{"compound": "NiCrP8", "space_group": "P-31c", "method": "PBE", "modulus of rigidity (G) [GPa]": 99, "elastic modulus [GPa]": 235}
{"compound": "Pt4Rh2GeSi", "space_group": "Cm", "method": "r2SCAN", "modulus of rigidity (G) [GPa]": 62, "elastic modulus [GPa]": 170}